Calculated properties

| Crystal | Space group | System | Method | Result |
|---|---|---|---|---|
| triclinic Cs2Ba4CuZn4Ge4Si25 | P1 | - | r²SCAN | shear elastic modulus 52 GPa; E 126 GPa |
| monoclinic Bi3SeS3 | P21/m | - | r²SCAN+rVV10 | magnetic moment per atom 0.00 μB per atom |
| rhombohedral Cs9Ag3As2I6 | R-3m | - | HSE06 | calculated E_g 2.28 eV |
| Chevrel-phase lanthanum molybdenum sulfide | - | - | r²SCAN | mass density 5.71 g/cm^3; energy relative to the most stable decomposition products -62 meV atom⁻¹; crystal binding energy relative to isolated atoms 5.21 eV atom⁻¹; density of states at the Fermi level 0.46 per eV per atom |
| monoclinic V17S32 | C2/m | - | PBEsol | ΔE_f -0.97 eV atom⁻¹ |
| La2BC | C2/m | (20-1) surface | r²SCAN | work function 3.06 eV |
| monoclinic CuInW2O8 | C2/c | - | HSE06 | magnetic moment per atom 0.00 μB per atom |
| triclinic Y3AuO6 | P-1 | - | r²SCAN | bulk modulus 154 GPa |
| orthorhombic Al8As6S3 | Cmc21 | - | r²SCAN+rVV10 | shear elastic modulus 36 GPa; E 89 GPa |
| orthorhombic Zn3Ge2Se4S3 | C2221 | arsenic at the selenium position (AsSe) | the study of a defect (r²SCAN, along one configuration coordinate) | defect emission linewidth (FWHM) at T = 300 K 0.41 eV; defect Huang-Rhys factor S 27.9 |
| orthorhombic ScTi4N5 | Immm | - | HSE06 | calculated E_g 0.00 eV |
| monoclinic Mg6Zn14MoTe3O32 | C2 | - | HSE06 | calculated E_g 3.31 eV |
| tetragonal CsMgTaO4 | I-4 | - | r²SCAN | calculated E_g 4.77 eV |
| tetragonal Mg15BeO16 | P42/nmc | - | r²SCAN0 | ΔE_f -2.57 eV atom⁻¹ |
| triclinic Au4Ge3P5 | P1 | - | r²SCAN | atomic volume 19.7 Å³/atom |
| triclinic Ga5Al3GeO14 | P1 | - | PBEsol | mass density 5.59 g/cm^3; energy relative to the most stable decomposition products 25 meV atom⁻¹ |